Simulation summary

Calculations on a neutral In vacancy (next to 3 S) in In6Se3S2 (C2/m) (33-atom cell, from the pure elements) with r2SCAN yield a ΔEf of 0.42 eV.
Calculations on TiTaMo4 (Cmmm) with r2SCAN yield an a of 4.469 angstrom, a lattice parameter b of 9.613 angstrom, a unit cell dimension c of 4.467 angstrom, a volumetric mass density of 10.60 g/cc, a mean distance to the closest neighbouring atom of 2.715 angstrom and a shortest nearest-neighbor distance of 2.680 angstrom.
With HSE06, we obtain for the (010) face of Al2AsGa2Sb3 (Cm, #8) (4.3 Å thick film) a surface energy σ of 0.48 J/m².
With HSE06, we obtain for a neutral lanthanum-on-gold antisite (La_{Au}) in AuLa2Rh2 (P4/mbm, #127) (supercell of 30 atoms) a N(E) within ~0.4 eV of EF of 0.479 states/eV per atom.
Calculations on an arsenic dopant on a phosphorus site (As_{P}) in C3N3P2Ti8 (P-3m1, #164) (doped with 25% arsenic) with r2SCAN yield a N(E) within ~0.4 eV of EF of 0.334 states/eV per atom.
With r2SCAN, we obtain for CoHf5Ru4 (P4/mmm, #123) a ΔHf of -0.74 eV per atom.
With PET-OMat-S (machine-learned potential), we obtain for a nickel dopant on a gold site (Ni_{Au}) in Au2Nb (P6/mmm, #191) (1 in every 18 substituted) a substitution energy E_sub of -0.09 eV.
With r2SCAN, we obtain for SiTiW (Pnma, #62) an average volume per atom of 15.2 Å^3/atom.
With SCAN, we obtain for IrSb2Zr6 (P-62m, #189) a N(E) within ~0.4 eV of EF of 0.776 states/eV per atom.
With PBEsol, we obtain for an iron dopant on a rhodium site (Fe_{Rh}) in LaRh2Zn3 (P6/mmm, #191) (1 in every 12 substituted) an a of 5.333 angstrom, a unit cell dimension c of 4.133 angstrom, an average distance from the dopant site to its 6 nearest neighbors of 2.576 angstrom and a change in average atomic volume of -0.274 %.
With BEEF-vdW, we obtain for HfAgZn (P-62m) (remark: doubtful: it includes the strain energy of another functional's geometry) a ΔHf of 0.02 eV per atom.
With r2SCAN+D3(BJ), we obtain for the (100) face of GaSi2Y2 (Immm, #71) (4.0 Å thick film) a work function of 3.35 eV.